Within PBEsol, the rutile polymorph of TiO2 (epitaxial (111) film, misfit strain +0.5%, C2 symmetry, a ≤ b in the ideal rutile setting) (remark: not checked against measurements; its symmetry isn't settled; undoped rutile TiO2 comes out much too soft) is found to have a mean Ti polar displacement along the a axis of 0.000 Å, a polar displacement parallel to b averaged over titanium sites of 0.000 Å, a polar displacement parallel to c averaged over titanium sites of 0.000 Å and an ionic contribution to the polarization based on formal charges of 0.0 μC/cm2.

Within LDA, perovskite-type SrTiO3 in which sodium replaces 1 of the strontium atoms and fluorine replaces 1 of the oxygen atoms in 4 formula units (minimum-energy configuration among those sampled, fully optimized, Cm symmetry, a ≤ b ≤ c in pseudocubic notation) (remark: not checked against measurements; omits the quantum motion that keeps real SrTiO3 non-polar; includes local shifts around the defects) is found to have a mean Ti polar displacement along the a axis of 0.071 Å, a polar displacement parallel to b averaged over titanium sites of 0.000 Å and a polar displacement parallel to c averaged over titanium sites of 0.074 Å.

Within PBEsol, Mg-substituted anatase TiO2 with 1 Mg on the Ti sublattice and 1 vacancy on the O sublattice per 16 f.u. (most stable configuration found, fully relaxed, Pm symmetry, ideal anatase axes, a ≤ b) (remark: not checked against measurements; includes local shifts around the defects) is found to have a mean Ti polar displacement along the a axis of 0.000 Å, a polar displacement parallel to b averaged over titanium sites of 0.002 Å and a polar displacement parallel to c averaged over titanium sites of 0.002 Å.

Within r2SCAN+rVV10, perovskite (SrTiO3)_4 containing 1 substitutional Zr at Ti positions (P1 phase, (111) thin film with +2% in-plane biaxial strain, axes apc ≤ bpc ≤ cpc) (remark: not checked against measurements; for one orientation of the dopants; omits the quantum motion that keeps real SrTiO3 non-polar; includes local shifts around the defects) is found to have a mean Ti polar displacement along the a axis of 0.073 Å, a polar displacement parallel to b averaged over titanium sites of 0.071 Å and a polar displacement parallel to c averaged over titanium sites of 0.098 Å.

Within LDA, Si-doped rutile TiO2 (2 Si replacing Ti in 8 formula units) (single stress-free SQS cell, Cm, axes as in undistorted rutile, a ≤ b) (remark: not checked against measurements; its symmetry isn't settled; undoped rutile TiO2 comes out much too soft; includes local shifts around the defects) is found to have a mean Ti polar displacement along the a axis of 0.009 Å, a polar displacement parallel to b averaged over titanium sites of 0.009 Å and a polar displacement parallel to c averaged over titanium sites of 0.008 Å.

a (111)-stacked superlattice of perovskite-structured SrTiO3 and LaScO3 (2/2 cation-layer repeat, stress σ = 0, SG P1, axes apc ≤ bpc ≤ cpc) was studied in LDA (remark: not checked against measurements; omits the quantum motion that keeps real SrTiO3 non-polar), where its mean Ti polar displacement along the a axis equals 0.031 Å, its polar displacement parallel to b averaged over titanium sites equals 0.050 Å and its polar displacement parallel to c averaged over titanium sites equals 0.011 Å.

Within r2SCAN+rVV10, Al-doped rutile TiO2 with 2 Al replacing Ti and 1 O vacancy per 16 formula units (most energetically favorable configuration examined, (101) film epitaxially constrained to the RuO2 lattice, symmetry P1, ideal rutile parent-cell axes) (remark: not checked against measurements; the rutile cell can't hold a distortion that may lower it; for one orientation of the dopants; undoped rutile TiO2 comes out much too soft; includes local shifts around the defects) is found to have a mean Ti polar displacement along the a axis of 0.034 Å, a polar displacement parallel to b averaged over titanium sites of 0.032 Å and a polar displacement parallel to c averaged over titanium sites of 0.001 Å.

BaTiO3 perovskite (coherent (110) layer, biaxial misfit strain um = -2%, Amm2 phase, pseudo-cubic axes ordered a ≤ b) was studied in PBEsol (remark: not checked against measurements), where its mean Ti polar displacement along the a axis equals 0.108 Å, its polar displacement parallel to b averaged over titanium sites equals 0.108 Å and its polar displacement parallel to c averaged over titanium sites equals 0.000 Å.